Simulation summary

According to PET-OMAD-S (machine-learned potential), cubic K₂AgInCl₆ (Fm-3m, no. 225) has a bulk modulus B of 32 GPa. At the PBE+D3(BJ) level, AuO2 (P42/mnm) shows a volume per atom of 12.1 Å^3/atom. At the r2SCAN meta-GGA level, a 2D form of HfTaSe₄ shows a work function of 4.94 eV. At the GFN1-xTB (tight binding) level, h-boron nitride (P6₃/mmc, no. 194) (under uniaxial strain of -1.2% in the [11-20] direction) shows an E(ε) − E(0) of 3.258 meV atom⁻¹ and a tension-positive uniaxial stress of -9.549 GPa. According to DFT (PBEsol), monoclinic HfWO₅ (Cm, no. 8) (+1% (100) biaxial strain, out-of-plane dimension fixed) (remark: doubtful) has a hole effective mass (harmonic mean over directions) of 2.347 m₀ and an E(ε) − E(0) of 2.960 meV atom⁻¹. According to PBE+D3(BJ), trigonal ordered GaSe₀.₅S₀.₅ (P3m1, no. 156) (under uniaxial strain of -1% in the [1-100] direction) has an E(ε) − E(0) of 0.751 meV atom⁻¹ and a tension-positive uniaxial stress of -0.929 GPa. At the PBE+D3(BJ) level, trigonal BeZnS₂ (P3m1, no. 156) shows a hole effective mass (harmonic mean over directions) of 0.565 m₀. At the DFT (PBEsol) level, tetragonal NaAlSi (P4/nmm, no. 129) shows a formation energy from the elements of -0.10 eV/atom.